Q: What does Boltzmann equation in r2SCAN+rVV10 give for MgCaS2 in No. 166?
A: The r2SCAN BTE coherent share of κ_lat at 300 K is 2.28 %, the lattice thermal conductivity anisotropy ratio κ_max/κ_min at 300 K (BTE, r2SCAN) is 1.17, the lattice contribution to the thermal conductivity along the least conducting axis at 300 K, calculated by solving the BTE with the r²SCAN functional is 10.32 W/mK, the mean relative phonon linewidth at 300 K (BTE, r2SCAN) is 1.19 % and the average lattice thermal conductivity at 300 K from the Boltzmann transport equation with r2SCAN is 10.89 W/mK.

Task: estimate the Boltzmann equation in r2SCAN result for Zn2CdS3 in No. 9.
Answer: r2SCAN BTE coherent share of κ_lat at 300 K 1.00 %, lattice thermal conductivity anisotropy ratio κ_max/κ_min at 300 K (BTE, r2SCAN) 1.15, lattice contribution to the thermal conductivity along the least conducting axis at 300 K, calculated by solving the BTE with the r²SCAN functional 9.73 W/mK, mean relative phonon linewidth at 300 K (BTE, r2SCAN) 1.40 % and avg. lattice thermal conductivity (LTC) at 300 K with the r2SCAN meta-GGA 10.4 W/mK

Task: estimate the Boltzmann equation in r2SCAN result for wolframite-type scandium tantalate.
Answer: r2SCAN BTE coherent share of κ_lat at 300 K 4.09 %, lattice thermal conductivity anisotropy ratio κ_max/κ_min at 300 K (BTE, r2SCAN) 1.76, lattice contribution to the thermal conductivity along the least conducting axis at 300 K, calculated by solving the BTE with the r²SCAN functional 6.74 W/mK, mean relative phonon linewidth at 300 K (BTE, r2SCAN) 1.58 % and average lattice thermal conductivity at 300 K from the Boltzmann transport equation with r2SCAN 9.45 W/mK

Q: What does Boltzmann equation in r2SCAN give for ordered InAs0.25P0.75 in No. 38?
A: The r2SCAN BTE coherent share of κ_lat at 300 K is 0.21 %, the lattice thermal conductivity anisotropy ratio κ_max/κ_min at 300 K (BTE, r2SCAN) is 1.15, the lattice contribution to the thermal conductivity along the least conducting axis at 300 K, calculated by solving the BTE with the r²SCAN functional is 32.86 W/mK, the mean relative phonon linewidth at 300 K (BTE, r2SCAN) is 0.61 % and the average lattice thermal conductivity at 300 K from the Boltzmann transport equation with r2SCAN is 35.27 W/mK.